{"compound": "monoclinic Ta4VCN4", "space_group": "Cm", "system": "-1.5% uniaxial deformation along [001]", "method": "PBE", "volume [Å³ per atom]": 10.6}
{"compound": "rhombohedral ordered In0.8Ga0.2As0.4Sb0.6", "space_group": "R3m", "method": "PET-OMAD-S (machine-learned potential)", "elastic constant C44 [GPa]": 19.08}
{"compound": "TaNb4N5", "space_group": "Cm", "system": "-3% uniaxial strain along [001]", "method": "PBEsol", "calculated band gap [eV]": 0.00}
{"compound": "trigonal NbSi2C3", "space_group": "P3m1", "method": "MS2", "calculated band gap [eV]": 0.00}
{"compound": "tetragonal YSc4N5", "space_group": "I4/m", "system": "-2% equibiaxial strain in (110)", "method": "PBEsol", "remark": "without LO-TO splitting", "highest zone-center phonon [cm⁻¹]": 583}
{"compound": "Co3InO6", "space_group": "R3", "method": "LDA", "remark": "doubtful: it includes the strain energy of another functional's geometry", "formation energy [eV per atom]": -1.39}
{"compound": "rhombohedral K4ZnBiAs", "space_group": "R3m", "system": "-1% equibiaxial strain in (10-10)", "method": "r2SCAN", "volume [Å³ per atom]": 40.0}
{"compound": "tetragonal ordered Ti3Ga0.5Al0.5C", "space_group": "P4/mmm", "method": "r2SCAN", "density of states within about 0.2 eV of the Fermi level [states/eV per atom]": 0.562}
{"compound": "tetragonal LaScGa2O6", "space_group": "I-42m", "method": "r²SCAN+rVV10", "volume [Å³ per atom]": 10.9}
{"compound": "SiO2", "space_group": "P6222", "system": "-0.75% biaxial strain in the (10-10) plane", "method": "SCAN", "electron effective mass [electron masses]": 0.52, "lab value": "SiO2 (amorphous): electron mass 0.5 m_e (film, tunnelling effective mass, thermally grown thin oxide, Fowler-Nordheim tunnelling)"}
{"compound": "monoclinic Na2H2SbCl", "space_group": "Pm", "method": "PW91", "calculated smallest direct gap [eV]": 0.824}
{"compound": "monoclinic niobium diarsenide", "space_group": "C2/m", "system": "[010]–[100] shear strain: +1.5%", "method": "LDA", "remark": "doubtful", "density of states within about 0.2 eV of the Fermi level [states/eV per atom]": 0.100}